Computed values

Task: estimate the DFT-PBE result for InAlP2 in P-4m2 (+0.8% biaxial strain in the (001) plane).
Answer: lowest optical phonon at the zone centre (negative if imaginary) 102.7 cm⁻¹

Task: estimate the HSE06@PBE result for SrC2N2S2 in C2/c.
Answer: computed smallest direct gap 5.000 eV

In experiments on unstrained Al2O3 (θ, C2/m), the band gap is 7.4 eV.
Task: estimate the HSE06@PBE result for theta-Al2O3 (-4.5% biaxial strain in the (001) plane, other dimensions held).
Answer: computed band gap 7.37 eV

Task: estimate the HSE06@PBE result for Sn5Ge3O8 in P4mm (P4mm order with 33% unlike pairs).
Answer: computed smallest direct gap 1.531 eV

Q: What does DFT-PBE give for SnO2 in C2221 (on the lattice of TiO2)?
A: The lowest optical phonon at the zone centre (negative if imaginary) is -67.62 cm⁻¹.

Q: What does DFT-PBE give for monoclinic CoSb2?
A: The shortest distance from Co to another atom is 2.514 Å.

Q: What does DFT-PBEsol give for MgGaInO4 in R3m (+1.5% biaxial strain in the (0001) plane) (remark: without LO-TO splitting)?
A: The top optical phonon is 645 cm⁻¹.

Task: estimate the DFT-PBE result for SnCu6Ge in Pmm2 (+1.6% uniaxial strain along [010]).
Answer: longest distance from Ge to its first shell of neighbours 2.817 Å and mean transverse strain -0.598 %